Simulation summary

HSE06 on r²SCAN geometries predicts that an H atom (of a hydroxyl; nearest O at 0.968 and 2.80 Å; its O has Zn at 2.00 Å (which has 3 O), Zn at 2.04 Å (5 O)) at interstitial H (charge -1; as a hydroxyl; nearest metals Zn at 2.5 Å, Zn at 2.5 Å, Zn at 3.2 Å, Ga at 3.6 Å and In at 3.6 Å) in amorphous InGaZnO4 of low density (4.75 g/cm³) (remark: such values missed their lab check, which had only other elements; a learned potential made the glass; metals trap two of the electrons, and in HSE06 such forms are almost never as stable as charge +1) has a quadrupole coupling C_Q of ²H of 0.303 MHz and a field-gradient asymmetry η of 0.03.